First-principles data

Q: What does r2SCAN+rVV10 give for the reaction Ga-O + H2 → Ga-H + H-O of one molecule with one Ga-O bond in a-InGaZnO4 (at one 1.84 Å bond picked for a low product, with the attacked Ga bonded to 4 O, and the leaving O to 2 Ga and 1 Zn at angles of 89° and 96° to the bond, before the molecule comes) (remark: a learned potential made the glass)?
A: The partial charge of the attacked gallium from Bader analysis is 1.86 e and the net Bader charge on the departing O is -1.28 e.

Task: estimate the r2SCAN+rVV10 result for the reaction Ga-O + H2O → Ga-OH + H-O of one molecule with one Ga-O bond in amorphous Ga2O3 (at one 1.89 Å bond picked for a low transition state, with the attacked Ga bonded to 5 O, and the leaving O to 3 Ga at angles of 103° and 118° to the bond, before the molecule comes) (remark: a learned potential made the glass).
Answer: partial charge of the attacked gallium from Bader analysis 1.95 e and net Bader charge on the departing O -1.25 e